Relaxed structures from a DFT study of these cases:
- a 2-atom Zn cluster on bare TaC(100)
- a single Zn adatom on bare TaC(100)
- a 3-atom Zn cluster on bare TaC(100)
- a 4-atom Zn cluster on bare TaC(100)
- a 5-atom Zn cluster on bare TaC(100)
- a 6-atom Zn cluster on bare TaC(100)

They can include metastable forms and reference structures, such as a clean host or a free molecule. Learned potentials proposed many of the starting structures, and made any amorphous part.

A slab (C52Ta52Zn), relaxed in r2SCAN+rVV10 with the first 52 atoms held:
105
Lattice="11.3545 0 0 0 11.3545 0 0 0 25.2" pbc="T T F"
C 0 0 2
Ta 2.184 0.437 2
C 4.367 0.873 2
Ta 6.551 1.31 2
C 8.734 1.747 2
Ta 10.918 2.184 2
C 1.747 2.62 2
Ta 3.93 3.057 2
C 6.114 3.494 2
Ta 8.298 3.93 2
C 10.481 4.367 2
Ta 1.31 4.804 2
C 3.494 5.24 2
Ta 5.677 5.677 2
C 7.861 6.114 2
Ta 10.044 6.551 2
C 0.873 6.987 2
Ta 3.057 7.424 2
C 5.24 7.861 2
Ta 7.424 8.298 2
C 9.608 8.734 2
Ta 0.437 9.171 2
C 2.62 9.608 2
Ta 4.804 10.044 2
C 6.987 10.481 2
Ta 9.171 10.918 2
Ta 0 0 4.227
C 2.184 0.437 4.227
Ta 4.367 0.873 4.227
C 6.551 1.31 4.227
Ta 8.734 1.747 4.227
C 10.918 2.184 4.227
Ta 1.747 2.62 4.227
C 3.93 3.057 4.227
Ta 6.114 3.494 4.227
C 8.298 3.93 4.227
Ta 10.481 4.367 4.227
C 1.31 4.804 4.227
Ta 3.494 5.24 4.227
C 5.677 5.677 4.227
Ta 7.861 6.114 4.227
C 10.044 6.551 4.227
Ta 0.873 6.987 4.227
C 3.057 7.424 4.227
Ta 5.24 7.861 4.227
C 7.424 8.298 4.227
Ta 9.608 8.734 4.227
C 0.437 9.171 4.227
Ta 2.62 9.608 4.227
C 4.804 10.044 4.227
Ta 6.987 10.481 4.227
C 9.171 10.918 4.227
Ta 2.188 0.427 6.409
Ta 6.55 1.303 6.401
Ta 10.916 2.186 6.405
Ta 3.932 3.056 6.394
Ta 8.298 3.93 6.405
Ta 1.31 4.808 6.402
Ta 5.676 5.696 6.411
Ta 10.042 6.551 6.403
Ta 3.071 7.443 6.421
Ta 7.411 8.296 6.408
Ta 0.458 9.175 6.41
Ta 9.173 10.917 6.399
C 0.002 0.002 6.476
C 4.367 0.874 6.484
C 8.733 1.746 6.475
C 1.749 2.62 6.474
C 6.113 3.494 6.477
C 10.482 4.369 6.475
C 3.494 5.244 6.478
C 7.861 6.115 6.474
C 0.875 6.989 6.477
C 5.244 7.86 6.477
C 9.61 8.734 6.474
C 2.619 9.611 6.478
Ta 4.788 10.025 6.457
C 6.988 10.478 6.484
Ta 11.347 0.008 8.548
Ta 8.729 1.748 8.548
Ta 1.749 2.622 8.545
Ta 6.111 3.496 8.546
Ta 10.486 4.366 8.548
Ta 3.493 5.243 8.55
Ta 7.871 6.11 8.549
Ta 9.612 8.735 8.544
Ta 4.364 0.877 8.558
Ta 0.875 6.989 8.55
Ta 5.26 7.843 8.592
Ta 2.595 9.617 8.592
Ta 6.994 10.476 8.559
C 2.177 0.447 8.714
C 6.553 1.313 8.726
C 10.918 2.185 8.721
C 3.93 3.058 8.721
C 8.298 3.929 8.722
C 1.31 4.805 8.722
C 5.679 5.672 8.728
C 10.045 6.551 8.719
C 3.046 7.408 8.711
C 7.436 8.293 8.715
C 0.433 9.173 8.728
C 4.822 10.069 8.717
C 9.171 10.918 8.722
Zn 4.28 9.26 10.844

A slab (C52Ta52Zn), relaxed in r2SCAN+rVV10 with the first 52 atoms held:
105
Lattice="11.3545 0 0 0 11.3545 0 0 0 25.2" pbc="T T F"
C 0 0 2
Ta 2.184 0.437 2
C 4.367 0.873 2
Ta 6.551 1.31 2
C 8.734 1.747 2
Ta 10.918 2.184 2
C 1.747 2.62 2
Ta 3.93 3.057 2
C 6.114 3.494 2
Ta 8.298 3.93 2
C 10.481 4.367 2
Ta 1.31 4.804 2
C 3.494 5.24 2
Ta 5.677 5.677 2
C 7.861 6.114 2
Ta 10.044 6.551 2
C 0.873 6.987 2
Ta 3.057 7.424 2
C 5.24 7.861 2
Ta 7.424 8.298 2
C 9.608 8.734 2
Ta 0.437 9.171 2
C 2.62 9.608 2
Ta 4.804 10.044 2
C 6.987 10.481 2
Ta 9.171 10.918 2
Ta 0 0 4.227
C 2.184 0.437 4.227
Ta 4.367 0.873 4.227
C 6.551 1.31 4.227
Ta 8.734 1.747 4.227
C 10.918 2.184 4.227
Ta 1.747 2.62 4.227
C 3.93 3.057 4.227
Ta 6.114 3.494 4.227
C 8.298 3.93 4.227
Ta 10.481 4.367 4.227
C 1.31 4.804 4.227
Ta 3.494 5.24 4.227
C 5.677 5.677 4.227
Ta 7.861 6.114 4.227
C 10.044 6.551 4.227
Ta 0.873 6.987 4.227
C 3.057 7.424 4.227
Ta 5.24 7.861 4.227
C 7.424 8.298 4.227
Ta 9.608 8.734 4.227
C 0.437 9.171 4.227
Ta 2.62 9.608 4.227
C 4.804 10.044 4.227
Ta 6.987 10.481 4.227
C 9.171 10.918 4.227
Ta 2.182 0.434 6.405
Ta 6.548 1.329 6.41
Ta 10.914 2.183 6.402
Ta 3.941 3.06 6.409
Ta 8.28 3.944 6.422
Ta 1.312 4.805 6.394
Ta 10.028 6.549 6.412
Ta 3.065 7.423 6.401
Ta 7.426 8.282 6.408
Ta 0.437 9.171 6.405
Ta 4.805 10.046 6.399
Ta 9.172 10.914 6.402
C 11.353 0 6.475
C 4.366 0.875 6.476
C 8.733 1.747 6.477
C 1.747 2.621 6.474
C 6.112 3.491 6.477
C 10.48 4.367 6.478
C 3.495 5.24 6.483
Ta 5.699 5.661 6.453
C 7.864 6.115 6.476
C 0.874 6.986 6.477
C 5.244 7.861 6.483
C 9.608 8.734 6.474
C 2.622 9.605 6.475
C 6.989 10.481 6.474
Ta 0.002 0.004 8.548
Ta 4.36 0.864 8.548
Ta 1.746 2.622 8.545
Ta 10.479 4.366 8.55
Ta 0.872 6.983 8.546
Ta 9.614 8.744 8.549
Ta 2.62 9.601 8.547
Ta 6.988 10.484 8.544
Ta 8.733 1.747 8.55
Ta 6.104 3.468 8.59
Ta 3.492 5.236 8.558
Ta 7.878 6.134 8.591
Ta 5.246 7.866 8.558
C 2.183 0.436 8.722
C 6.55 1.306 8.729
C 10.918 2.182 8.723
C 3.921 3.05 8.714
C 8.314 3.919 8.711
C 1.31 4.802 8.721
C 5.654 5.693 8.718
C 10.051 6.552 8.729
C 3.055 7.425 8.726
C 7.429 8.308 8.716
C 0.439 9.171 8.723
C 4.805 10.044 8.722
C 9.172 10.917 8.72
Zn 6.521 5.113 10.853

A slab (C52Ta52Zn), relaxed in RPBE with the first 52 atoms held:
105
Lattice="11.3545 0 0 0 11.3545 0 0 0 25.2" pbc="T T F"
C 0 0 2
Ta 2.184 0.437 2
C 4.367 0.873 2
Ta 6.551 1.31 2
C 8.734 1.747 2
Ta 10.918 2.184 2
C 1.747 2.62 2
Ta 3.93 3.057 2
C 6.114 3.494 2
Ta 8.298 3.93 2
C 10.481 4.367 2
Ta 1.31 4.804 2
C 3.494 5.24 2
Ta 5.677 5.677 2
C 7.861 6.114 2
Ta 10.044 6.551 2
C 0.873 6.987 2
Ta 3.057 7.424 2
C 5.24 7.861 2
Ta 7.424 8.298 2
C 9.608 8.734 2
Ta 0.437 9.171 2
C 2.62 9.608 2
Ta 4.804 10.044 2
C 6.987 10.481 2
Ta 9.171 10.918 2
Ta 0 0 4.227
C 2.184 0.437 4.227
Ta 4.367 0.873 4.227
C 6.551 1.31 4.227
Ta 8.734 1.747 4.227
C 10.918 2.184 4.227
Ta 1.747 2.62 4.227
C 3.93 3.057 4.227
Ta 6.114 3.494 4.227
C 8.298 3.93 4.227
Ta 10.481 4.367 4.227
C 1.31 4.804 4.227
Ta 3.494 5.24 4.227
C 5.677 5.677 4.227
Ta 7.861 6.114 4.227
C 10.044 6.551 4.227
Ta 0.873 6.987 4.227
C 3.057 7.424 4.227
Ta 5.24 7.861 4.227
C 7.424 8.298 4.227
Ta 9.608 8.734 4.227
C 0.437 9.171 4.227
Ta 2.62 9.608 4.227
C 4.804 10.044 4.227
Ta 6.987 10.481 4.227
C 9.171 10.918 4.227
Ta 2.184 0.426 6.445
Ta 6.55 1.306 6.436
Ta 10.916 2.182 6.441
Ta 3.93 3.055 6.432
Ta 8.297 3.93 6.441
Ta 1.308 4.806 6.437
Ta 5.675 5.684 6.447
Ta 10.039 6.55 6.438
Ta 7.41 8.295 6.444
Ta 0.447 9.171 6.446
Ta 9.173 10.916 6.437
C 4.367 0.871 6.505
C 8.733 1.745 6.503
C 1.747 2.619 6.503
C 6.113 3.492 6.503
C 10.48 4.367 6.502
C 3.492 5.238 6.505
C 7.858 6.114 6.502
C 0.871 6.987 6.505
Ta 3.064 7.432 6.46
C 5.24 7.857 6.506
C 9.605 8.733 6.502
C 2.618 9.607 6.505
Ta 4.795 10.032 6.46
C 6.988 10.479 6.505
C 0.001 11.353 6.503
Ta 11.35 0.002 8.606
Ta 4.366 0.873 8.607
Ta 8.731 1.746 8.605
Ta 1.748 2.619 8.603
Ta 6.111 3.493 8.604
Ta 10.482 4.365 8.605
Ta 3.494 5.238 8.607
Ta 7.863 6.11 8.606
Ta 0.869 6.987 8.607
Ta 5.247 7.855 8.639
Ta 9.607 8.733 8.602
Ta 2.611 9.61 8.639
Ta 6.99 10.478 8.607
C 2.182 0.44 8.792
C 6.551 1.31 8.797
C 10.917 2.183 8.794
C 3.93 3.056 8.793
C 8.296 3.928 8.794
C 1.308 4.801 8.793
C 5.678 5.671 8.796
C 10.042 6.549 8.792
C 3.046 7.407 8.784
C 7.427 8.296 8.792
C 0.431 9.171 8.796
C 4.814 10.058 8.783
C 9.171 10.917 8.794
Zn 3.942 8.764 11.269

A slab (C52Ta52Zn), relaxed in PBEsol with the first 52 atoms held:
105
Lattice="11.3545 0 0 0 11.3545 0 0 0 25.2" pbc="T T F"
C 0 0 2
Ta 2.184 0.437 2
C 4.367 0.873 2
Ta 6.551 1.31 2
C 8.734 1.747 2
Ta 10.918 2.184 2
C 1.747 2.62 2
Ta 3.93 3.057 2
C 6.114 3.494 2
Ta 8.298 3.93 2
C 10.481 4.367 2
Ta 1.31 4.804 2
C 3.494 5.24 2
Ta 5.677 5.677 2
C 7.861 6.114 2
Ta 10.044 6.551 2
C 0.873 6.987 2
Ta 3.057 7.424 2
C 5.24 7.861 2
Ta 7.424 8.298 2
C 9.608 8.734 2
Ta 0.437 9.171 2
C 2.62 9.608 2
Ta 4.804 10.044 2
C 6.987 10.481 2
Ta 9.171 10.918 2
Ta 0 0 4.227
C 2.184 0.437 4.227
Ta 4.367 0.873 4.227
C 6.551 1.31 4.227
Ta 8.734 1.747 4.227
C 10.918 2.184 4.227
Ta 1.747 2.62 4.227
C 3.93 3.057 4.227
Ta 6.114 3.494 4.227
C 8.298 3.93 4.227
Ta 10.481 4.367 4.227
C 1.31 4.804 4.227
Ta 3.494 5.24 4.227
C 5.677 5.677 4.227
Ta 7.861 6.114 4.227
C 10.044 6.551 4.227
Ta 0.873 6.987 4.227
C 3.057 7.424 4.227
Ta 5.24 7.861 4.227
C 7.424 8.298 4.227
Ta 9.608 8.734 4.227
C 0.437 9.171 4.227
Ta 2.62 9.608 4.227
C 4.804 10.044 4.227
Ta 6.987 10.481 4.227
C 9.171 10.918 4.227
Ta 2.186 0.425 6.4
Ta 6.548 1.302 6.393
Ta 10.914 2.184 6.396
Ta 3.93 3.052 6.387
Ta 8.296 3.929 6.396
Ta 1.308 4.805 6.394
Ta 5.674 5.691 6.402
Ta 10.04 6.548 6.394
Ta 3.066 7.438 6.41
Ta 7.408 8.294 6.399
Ta 0.452 9.172 6.401
Ta 4.788 10.023 6.436
Ta 9.17 10.915 6.391
C 0 -0.001 6.46
C 4.365 0.869 6.467
C 8.73 1.744 6.459
C 1.746 2.618 6.458
C 6.111 3.492 6.46
C 10.48 4.367 6.458
C 3.492 5.24 6.462
C 7.859 6.113 6.458
C 0.873 6.987 6.461
C 5.239 7.856 6.461
C 9.605 8.732 6.458
C 2.616 9.608 6.461
C 6.986 10.477 6.467
Ta 11.345 0.005 8.525
Ta 4.362 0.876 8.535
Ta 8.727 1.746 8.525
Ta 1.746 2.619 8.523
Ta 6.109 3.494 8.523
Ta 10.483 4.364 8.525
Ta 3.491 5.239 8.527
Ta 7.868 6.108 8.526
Ta 0.872 6.986 8.528
Ta 9.609 8.732 8.522
Ta 6.992 10.475 8.536
Ta 5.256 7.842 8.564
Ta 2.594 9.613 8.564
C 2.175 0.444 8.692
C 6.551 1.311 8.702
C 10.916 2.183 8.697
C 3.928 3.056 8.698
C 8.296 3.927 8.698
C 1.307 4.802 8.698
C 5.677 5.669 8.704
C 10.042 6.548 8.696
C 3.044 7.406 8.689
C 7.433 8.291 8.693
C 0.43 9.17 8.704
C 4.82 10.067 8.69
C 9.169 10.915 8.698
Zn 4.268 9.242 10.804

A slab (C52Ta52Zn2), relaxed in r2SCAN+rVV10 with the first 52 atoms held:
106
Lattice="11.3545 0 0 0 11.3545 0 0 0 25.2" pbc="T T F"
C 0 0 2
Ta 2.184 0.437 2
C 4.367 0.873 2
Ta 6.551 1.31 2
C 8.734 1.747 2
Ta 10.918 2.184 2
C 1.747 2.62 2
Ta 3.93 3.057 2
C 6.114 3.494 2
Ta 8.298 3.93 2
C 10.481 4.367 2
Ta 1.31 4.804 2
C 3.494 5.24 2
Ta 5.677 5.677 2
C 7.861 6.114 2
Ta 10.044 6.551 2
C 0.873 6.987 2
Ta 3.057 7.424 2
C 5.24 7.861 2
Ta 7.424 8.298 2
C 9.608 8.734 2
Ta 0.437 9.171 2
C 2.62 9.608 2
Ta 4.804 10.044 2
C 6.987 10.481 2
Ta 9.171 10.918 2
Ta 0 0 4.227
C 2.184 0.437 4.227
Ta 4.367 0.873 4.227
C 6.551 1.31 4.227
Ta 8.734 1.747 4.227
C 10.918 2.184 4.227
Ta 1.747 2.62 4.227
C 3.93 3.057 4.227
Ta 6.114 3.494 4.227
C 8.298 3.93 4.227
Ta 10.481 4.367 4.227
C 1.31 4.804 4.227
Ta 3.494 5.24 4.227
C 5.677 5.677 4.227
Ta 7.861 6.114 4.227
C 10.044 6.551 4.227
Ta 0.873 6.987 4.227
C 3.057 7.424 4.227
Ta 5.24 7.861 4.227
C 7.424 8.298 4.227
Ta 9.608 8.734 4.227
C 0.437 9.171 4.227
Ta 2.62 9.608 4.227
C 4.804 10.044 4.227
Ta 6.987 10.481 4.227
C 9.171 10.918 4.227
Ta 2.19 0.448 6.403
Ta 6.545 1.316 6.397
Ta 10.918 2.185 6.396
Ta 8.276 3.938 6.412
Ta 1.322 4.806 6.398
Ta 10.033 6.551 6.392
Ta 3.081 7.415 6.416
Ta 7.409 8.283 6.409
Ta 0.442 9.174 6.397
Ta 4.803 10.033 6.396
Ta 9.177 10.913 6.396
C 0.006 0.002 6.475
C 4.371 0.876 6.492
C 8.734 1.746 6.472
C 1.748 2.627 6.489
Ta 3.948 3.083 6.466
C 6.114 3.493 6.463
C 10.478 4.369 6.477
C 3.491 5.244 6.461
Ta 5.668 5.674 6.467
C 7.861 6.113 6.503
C 0.875 6.99 6.469
C 5.242 7.86 6.503
C 9.605 8.732 6.474
C 2.623 9.611 6.48
C 6.988 10.478 6.475
Ta 8.754 1.734 8.541
Ta 10.473 4.368 8.546
Ta 0.851 6.999 8.537
Ta 9.605 8.74 8.544
Ta 6.998 10.482 8.544
Ta 0.006 11.351 8.546
Ta 4.377 0.855 8.565
Ta 1.728 2.624 8.564
Ta 6.177 3.455 8.578
Ta 3.427 5.282 8.575
C 5.677 5.643 8.636
Ta 7.879 6.12 8.602
Ta 5.243 7.885 8.628
Ta 2.618 9.601 8.552
C 2.183 0.439 8.723
C 6.565 1.294 8.709
C 10.921 2.186 8.725
C 8.307 3.919 8.734
C 1.293 4.814 8.713
C 10.041 6.554 8.725
C 3.04 7.434 8.726
C 7.434 8.304 8.702
C 0.439 9.177 8.719
C 4.808 10.044 8.738
C 9.175 10.915 8.718
C 3.91 3.037 8.773
Zn 4.449 3.779 10.713
Zn 5.578 5.962 10.705

A slab (C52Ta52Zn2), relaxed in r2SCAN+rVV10 with the first 52 atoms held:
106
Lattice="11.3545 0 0 0 11.3545 0 0 0 25.2" pbc="T T F"
C 0 0 2
Ta 2.184 0.437 2
C 4.367 0.873 2
Ta 6.551 1.31 2
C 8.734 1.747 2
Ta 10.918 2.184 2
C 1.747 2.62 2
Ta 3.93 3.057 2
C 6.114 3.494 2
Ta 8.298 3.93 2
C 10.481 4.367 2
Ta 1.31 4.804 2
C 3.494 5.24 2
Ta 5.677 5.677 2
C 7.861 6.114 2
Ta 10.044 6.551 2
C 0.873 6.987 2
Ta 3.057 7.424 2
C 5.24 7.861 2
Ta 7.424 8.298 2
C 9.608 8.734 2
Ta 0.437 9.171 2
C 2.62 9.608 2
Ta 4.804 10.044 2
C 6.987 10.481 2
Ta 9.171 10.918 2
Ta 0 0 4.227
C 2.184 0.437 4.227
Ta 4.367 0.873 4.227
C 6.551 1.31 4.227
Ta 8.734 1.747 4.227
C 10.918 2.184 4.227
Ta 1.747 2.62 4.227
C 3.93 3.057 4.227
Ta 6.114 3.494 4.227
C 8.298 3.93 4.227
Ta 10.481 4.367 4.227
C 1.31 4.804 4.227
Ta 3.494 5.24 4.227
C 5.677 5.677 4.227
Ta 7.861 6.114 4.227
C 10.044 6.551 4.227
Ta 0.873 6.987 4.227
C 3.057 7.424 4.227
Ta 5.24 7.861 4.227
C 7.424 8.298 4.227
Ta 9.608 8.734 4.227
C 0.437 9.171 4.227
Ta 2.62 9.608 4.227
C 4.804 10.044 4.227
Ta 6.987 10.481 4.227
C 9.171 10.918 4.227
Ta 2.181 0.446 6.396
Ta 6.539 1.314 6.401
Ta 10.935 2.202 6.414
Ta 8.3 3.928 6.385
Ta 5.665 5.671 6.399
Ta 10.067 6.547 6.41
Ta 3.037 7.406 6.415
Ta 7.434 8.305 6.395
Ta 0.437 9.15 6.399
Ta 4.802 10.051 6.394
Ta 9.168 10.92 6.399
C 4.358 0.875 6.496
C 8.733 1.749 6.477
C 1.743 2.622 6.463
Ta 3.898 3.07 6.469
C 6.11 3.495 6.488
C 10.481 4.37 6.5
Ta 1.329 4.81 6.471
C 3.498 5.244 6.457
C 7.865 6.115 6.473
C 0.875 6.984 6.501
C 5.241 7.862 6.47
C 9.611 8.733 6.476
C 2.618 9.608 6.478
C 6.986 10.486 6.476
C 11.353 11.352 6.471
Ta 8.744 1.743 8.547
Ta 7.857 6.121 8.54
Ta 5.254 7.884 8.537
Ta 9.6 8.73 8.549
Ta 2.62 9.6 8.548
Ta 6.988 10.489 8.547
Ta 11.346 11.332 8.539
Ta 4.357 0.858 8.573
Ta 1.699 2.568 8.58
Ta 6.136 3.498 8.559
Ta 10.457 4.366 8.586
Ta 3.549 5.303 8.572
Ta 0.865 7.004 8.638
C 2.172 0.419 8.706
C 6.55 1.311 8.723
C 10.905 2.172 8.737
C 8.296 3.934 8.729
C 1.309 4.77 8.652
C 5.692 5.691 8.713
C 10.037 6.555 8.707
C 3.076 7.436 8.72
C 7.427 8.301 8.718
C 0.435 9.168 8.731
C 4.802 10.048 8.728
C 9.165 10.919 8.718
C 3.957 3.05 8.768
Zn 3.179 3.466 10.713
Zn 1.459 5.233 10.72

A slab (C52Ta52Zn2), relaxed in r2SCAN+rVV10 with the first 52 atoms held:
106
Lattice="11.3545 0 0 0 11.3545 0 0 0 25.2" pbc="T T F"
C 0 0 2
Ta 2.184 0.437 2
C 4.367 0.873 2
Ta 6.551 1.31 2
C 8.734 1.747 2
Ta 10.918 2.184 2
C 1.747 2.62 2
Ta 3.93 3.057 2
C 6.114 3.494 2
Ta 8.298 3.93 2
C 10.481 4.367 2
Ta 1.31 4.804 2
C 3.494 5.24 2
Ta 5.677 5.677 2
C 7.861 6.114 2
Ta 10.044 6.551 2
C 0.873 6.987 2
Ta 3.057 7.424 2
C 5.24 7.861 2
Ta 7.424 8.298 2
C 9.608 8.734 2
Ta 0.437 9.171 2
C 2.62 9.608 2
Ta 4.804 10.044 2
C 6.987 10.481 2
Ta 9.171 10.918 2
Ta 0 0 4.227
C 2.184 0.437 4.227
Ta 4.367 0.873 4.227
C 6.551 1.31 4.227
Ta 8.734 1.747 4.227
C 10.918 2.184 4.227
Ta 1.747 2.62 4.227
C 3.93 3.057 4.227
Ta 6.114 3.494 4.227
C 8.298 3.93 4.227
Ta 10.481 4.367 4.227
C 1.31 4.804 4.227
Ta 3.494 5.24 4.227
C 5.677 5.677 4.227
Ta 7.861 6.114 4.227
C 10.044 6.551 4.227
Ta 0.873 6.987 4.227
C 3.057 7.424 4.227
Ta 5.24 7.861 4.227
C 7.424 8.298 4.227
Ta 9.608 8.734 4.227
C 0.437 9.171 4.227
Ta 2.62 9.608 4.227
C 4.804 10.044 4.227
Ta 6.987 10.481 4.227
C 9.171 10.918 4.227
Ta 2.192 0.44 6.396
Ta 10.901 2.183 6.395
Ta 3.952 3.045 6.416
Ta 8.287 3.911 6.409
Ta 1.315 4.807 6.397
Ta 5.675 5.669 6.391
Ta 10.052 6.543 6.394
Ta 3.061 7.436 6.402
Ta 7.418 8.305 6.396
Ta 0.44 9.173 6.395
Ta 9.151 10.933 6.413
C 11.352 0.002 6.477
C 4.366 0.878 6.462
Ta 6.55 1.3 6.469
C 8.732 1.746 6.504
C 1.746 2.622 6.47
C 6.116 3.493 6.503
C 10.48 4.364 6.475
C 3.496 5.244 6.477
C 7.862 6.11 6.474
C 0.879 6.989 6.476
C 5.243 7.864 6.49
C 9.608 8.733 6.471
C 2.622 9.616 6.492
Ta 4.819 10.073 6.464
C 6.99 10.478 6.462
Ta 11.346 -0.001 8.547
Ta 1.724 2.63 8.538
Ta 10.478 4.375 8.546
Ta 3.491 5.233 8.549
Ta 7.87 6.115 8.541
Ta 0.881 6.986 8.546
Ta 9.629 8.72 8.539
Ta 4.304 0.918 8.577
C 6.528 1.286 8.629
Ta 8.753 1.756 8.623
Ta 6.114 3.517 8.61
Ta 5.248 7.842 8.56
Ta 2.604 9.615 8.567
Ta 7.052 10.436 8.575
C 2.166 0.447 8.709
C 10.914 2.187 8.728
C 3.916 3.067 8.734
C 8.305 3.938 8.7
C 1.312 4.81 8.718
C 5.682 5.677 8.733
C 10.048 6.548 8.718
C 3.058 7.426 8.723
C 7.438 8.282 8.711
C 0.44 9.173 8.726
C 9.182 10.903 8.728
C 4.789 10.021 8.777
Zn 6.74 1.438 10.697
Zn 5.292 10.81 10.716

A slab (C52Ta52Zn2), relaxed in r2SCAN+rVV10 with the first 52 atoms held:
106
Lattice="11.3545 0 0 0 11.3545 0 0 0 25.2" pbc="T T F"
C 0 0 2
Ta 2.184 0.437 2
C 4.367 0.873 2
Ta 6.551 1.31 2
C 8.734 1.747 2
Ta 10.918 2.184 2
C 1.747 2.62 2
Ta 3.93 3.057 2
C 6.114 3.494 2
Ta 8.298 3.93 2
C 10.481 4.367 2
Ta 1.31 4.804 2
C 3.494 5.24 2
Ta 5.677 5.677 2
C 7.861 6.114 2
Ta 10.044 6.551 2
C 0.873 6.987 2
Ta 3.057 7.424 2
C 5.24 7.861 2
Ta 7.424 8.298 2
C 9.608 8.734 2
Ta 0.437 9.171 2
C 2.62 9.608 2
Ta 4.804 10.044 2
C 6.987 10.481 2
Ta 9.171 10.918 2
Ta 0 0 4.227
C 2.184 0.437 4.227
Ta 4.367 0.873 4.227
C 6.551 1.31 4.227
Ta 8.734 1.747 4.227
C 10.918 2.184 4.227
Ta 1.747 2.62 4.227
C 3.93 3.057 4.227
Ta 6.114 3.494 4.227
C 8.298 3.93 4.227
Ta 10.481 4.367 4.227
C 1.31 4.804 4.227
Ta 3.494 5.24 4.227
C 5.677 5.677 4.227
Ta 7.861 6.114 4.227
C 10.044 6.551 4.227
Ta 0.873 6.987 4.227
C 3.057 7.424 4.227
Ta 5.24 7.861 4.227
C 7.424 8.298 4.227
Ta 9.608 8.734 4.227
C 0.437 9.171 4.227
Ta 2.62 9.608 4.227
C 4.804 10.044 4.227
Ta 6.987 10.481 4.227
C 9.171 10.918 4.227
Ta 2.179 0.437 6.403
Ta 6.574 1.314 6.423
Ta 10.895 2.18 6.421
Ta 3.936 3.056 6.404
Ta 8.301 3.907 6.426
Ta 1.31 4.803 6.406
Ta 5.679 5.678 6.405
Ta 10.043 6.546 6.404
Ta 3.057 7.424 6.405
Ta 7.425 8.302 6.403
Ta 0.436 9.17 6.406
Ta 4.803 10.045 6.405
Ta 9.168 10.94 6.419
C 11.353 0 6.476
C 4.369 0.874 6.476
C 8.734 1.746 6.456
C 1.745 2.619 6.475
C 6.115 3.494 6.478
C 10.482 4.366 6.477
C 3.494 5.239 6.475
C 7.862 6.112 6.476
C 0.872 6.987 6.475
C 5.242 7.861 6.475
C 9.607 8.736 6.475
C 2.62 9.609 6.475
C 6.987 10.482 6.476
Ta 4.369 0.875 8.547
Ta 1.745 2.619 8.547
Ta 3.491 5.24 8.547
Ta 7.862 6.112 8.548
Ta 0.873 6.99 8.547
Ta 5.241 7.858 8.547
Ta 9.606 8.736 8.546
Ta 2.623 9.608 8.547
Ta 0.005 11.351 8.55
Ta 8.735 1.744 8.601
Ta 6.107 3.498 8.552
Ta 10.486 4.372 8.551
Ta 6.984 10.476 8.55
C 2.184 0.435 8.723
C 6.537 1.306 8.724
C 10.932 2.184 8.722
C 3.93 3.058 8.725
C 8.295 3.946 8.727
C 1.312 4.804 8.725
C 5.676 5.679 8.724
C 10.046 6.551 8.724
C 3.057 7.424 8.724
C 7.423 8.297 8.724
C 0.437 9.17 8.724
C 4.803 10.043 8.724
C 9.173 10.906 8.723
Zn 8.561 2.028 11.276
Zn 8.214 2.545 13.84

A slab (C52Ta52Zn2), relaxed in RPBE with the first 52 atoms held:
106
Lattice="11.3545 0 0 0 11.3545 0 0 0 25.2" pbc="T T F"
C 0 0 2
Ta 2.184 0.437 2
C 4.367 0.873 2
Ta 6.551 1.31 2
C 8.734 1.747 2
Ta 10.918 2.184 2
C 1.747 2.62 2
Ta 3.93 3.057 2
C 6.114 3.494 2
Ta 8.298 3.93 2
C 10.481 4.367 2
Ta 1.31 4.804 2
C 3.494 5.24 2
Ta 5.677 5.677 2
C 7.861 6.114 2
Ta 10.044 6.551 2
C 0.873 6.987 2
Ta 3.057 7.424 2
C 5.24 7.861 2
Ta 7.424 8.298 2
C 9.608 8.734 2
Ta 0.437 9.171 2
C 2.62 9.608 2
Ta 4.804 10.044 2
C 6.987 10.481 2
Ta 9.171 10.918 2
Ta 0 0 4.227
C 2.184 0.437 4.227
Ta 4.367 0.873 4.227
C 6.551 1.31 4.227
Ta 8.734 1.747 4.227
C 10.918 2.184 4.227
Ta 1.747 2.62 4.227
C 3.93 3.057 4.227
Ta 6.114 3.494 4.227
C 8.298 3.93 4.227
Ta 10.481 4.367 4.227
C 1.31 4.804 4.227
Ta 3.494 5.24 4.227
C 5.677 5.677 4.227
Ta 7.861 6.114 4.227
C 10.044 6.551 4.227
Ta 0.873 6.987 4.227
C 3.057 7.424 4.227
Ta 5.24 7.861 4.227
C 7.424 8.298 4.227
Ta 9.608 8.734 4.227
C 0.437 9.171 4.227
Ta 2.62 9.608 4.227
C 4.804 10.044 4.227
Ta 6.987 10.481 4.227
C 9.171 10.918 4.227
Ta 2.198 0.44 6.447
Ta 10.904 2.18 6.448
Ta 3.936 3.045 6.447
Ta 8.299 3.915 6.449
Ta 1.31 4.801 6.438
Ta 5.677 5.674 6.429
Ta 10.046 6.545 6.437
Ta 3.055 7.429 6.438
Ta 7.424 8.303 6.431
Ta 0.436 9.174 6.438
Ta 9.164 10.931 6.45
C 0.002 0.002 6.504
C 4.37 0.875 6.506
Ta 6.551 1.308 6.482
C 8.731 1.745 6.506
C 1.745 2.619 6.503
C 6.114 3.496 6.512
C 10.481 4.364 6.505
C 3.494 5.239 6.5
C 7.861 6.111 6.501
C 0.873 6.987 6.503
C 5.24 7.863 6.501
C 9.607 8.735 6.501
C 2.619 9.61 6.506
Ta 4.802 10.058 6.452
C 6.987 10.478 6.508
Ta 0.003 0 8.606
Ta 1.743 2.621 8.605
Ta 6.11 3.509 8.615
Ta 10.48 4.369 8.608
Ta 3.491 5.241 8.6
Ta 7.862 6.115 8.599
Ta 0.874 6.988 8.605
Ta 5.238 7.858 8.599
Ta 9.611 8.732 8.6
Ta 2.62 9.607 8.609
Ta 6.992 10.463 8.614
Ta 4.365 0.875 8.666
Ta 8.736 1.745 8.665
C 2.176 0.436 8.795
C 6.551 1.312 8.772
C 10.925 2.185 8.796
C 3.925 3.068 8.789
C 8.299 3.941 8.791
C 1.311 4.806 8.794
C 5.677 5.68 8.792
C 10.044 6.55 8.793
C 3.056 7.424 8.796
C 7.424 8.293 8.789
C 0.436 9.169 8.796
C 4.803 10.031 8.797
C 9.175 10.905 8.795
Zn 5.287 0.918 11.387
Zn 7.876 1.47 11.394
